r2SCAN meta-GGA run on rhombohedral Ti4WC5 (R-3m) finished: R at λ = 450 nm = 45 %, R at λ = 550 nm = 43 %, R at λ = 633 nm = 40 %, R at λ = 650 nm = 40 %
r2SCAN meta-GGA run on cubic HfRuIrIn (F-43m) finished: R at λ = 450 nm = 42 %, R at λ = 550 nm = 47 %, R at λ = 633 nm = 55 %, R at λ = 650 nm = 55 %